- CaAg₈In₄ in I4/mmm: r2SCAN width of hyperbolic range 0.00 eV, mean interband ε2 from 800 to 2500 nm 45
- Yb3Cu6Sn5 in Immm: r2SCAN width of hyperbolic range 0.00 eV, mean interband ε2 from 800 to 2500 nm 39
- Ti₂ZnN MAX phase: r2SCAN width of hyperbolic range 0.00 eV, mean interband ε2 from 800 to 2500 nm 29
- Ba₂Ag₃In₄Ge in P4̄m2: r2SCAN width of hyperbolic range 0.00 eV, mean interband ε2 from 800 to 2500 nm 40
- In4SnBi in Pmma: r2SCAN width of hyperbolic range 0.00 eV, mean interband ε2 from 800 to 2500 nm 77
- LiTeI₄ in Cccm: r²SCAN+rVV10 width of hyperbolic range 1.04 eV, mean interband ε2 from 800 to 2500 nm 4.0
- Y₄AsTe₃ in I4/mmm: r²SCAN+rVV10 width of hyperbolic range 0.00 eV, mean interband ε2 from 800 to 2500 nm 14
- Sc2IrPtAl4 in Amm2: r2SCAN width of hyperbolic range 0.00 eV, mean interband ε2 from 800 to 2500 nm 30
- Sc2Ni3Ge4 in Cmce: r2SCAN width of hyperbolic range 0.00 eV, mean interband ε2 from 800 to 2500 nm 38
- VCo₉Al₂ in P4/mmm: r2SCAN width of hyperbolic range 0.00 eV, mean interband ε2 from 800 to 2500 nm 54
- SrPt₂SnSi in P4/nmm: r2SCAN width of hyperbolic range 0.00 eV, mean interband ε2 from 800 to 2500 nm 34
- La2CuAu in Pmc21: r2SCAN width of hyperbolic range 0.00 eV, mean interband ε2 from 800 to 2500 nm 48